A nearest-neighbor Al(Si)–Al(Si) pair in diamond cubic Si [No. 227] (charge -1, spin 1/2, about D3d symmetry, nucleus: Si with 4 Si at 2.35 to 2.36 Å, 7.59 Å from the atom with the most spin, mean of 6 alike) was studied in DD-PBE0 on HSE06 geometries (remark: the isotropic part lacks core polarization), where its isotropic ²⁹Si hyperfine parameter A_iso equals -2.45 MHz and its axial component b of the ²⁹Si hyperfine tensor (A∥ = a + 2b) equals -0.91 MHz.